Computed values

low-density a-InGaZnO4 (ρ = 5.53 g/cm³), O atom (bonded to 3 In and 1 Ga; 3.21 Å from the defect) at an O vacancy holding one H (charge -1; as H on metal; the missing O was bonded to 3 In and 1 Ga; nearest metals Ga at 1.9 Å, In at 2.6 Å, In at 2.7 Å, In at 3.1 Å and Ga at 3.2 Å)
functional: r2SCAN
remark: not checked against measurements; a learned potential made the glass; metals trap two of the electrons, and in HSE06 such forms are almost never as stable as charge +1; includes a lasting rearrangement of the glass; without the cell's charged background, about 0.2 eV higher per unit of positive charge; with the core hole its sign may differ
initial-state ΔBE(O 1s) vs. the O mean in the defect-free film: -0.25 eV
initial-state ΔBE(O 1s) vs. the same atom without the defect: -0.16 eV

amorphous In-Ga oxide (In:Ga = 1:1), O atom (bonded to 3 In; to 4 In without the defect; 3.94 Å from the defect) at interstitial H (charge -1; as a hydroxyl; nearest metals In at 2.7 Å, In at 2.7 Å, Ga at 2.9 Å, In at 3.0 Å and In at 3.0 Å)
functional: r2SCAN
remark: not checked against measurements; a learned potential made the glass; metals trap two of the electrons, and in HSE06 such forms are almost never as stable as charge +1; without the cell's charged background, about 0.2 eV higher per unit of positive charge; with the core hole its sign may differ
initial-state ΔBE(O 1s) vs. the O mean in the defect-free film: -0.50 eV
initial-state ΔBE(O 1s) vs. the same atom without the defect: -1.24 eV